DFT results

3C-SiC:NV⁻ (cap Ge/Ge/Ge, strain ε = (−2%, −2%, +1.2%)) / ΔSCF r2SCAN with transition dipole from the orbitals / radiative lifetime: 37.1 ns
NV (q = −1) in diamond in the strain state (−0.5%, −0.5%, +0.25%) / r2SCAN / radiative lifetime: 20.3 ns / Stark dipole along z: 2.61 D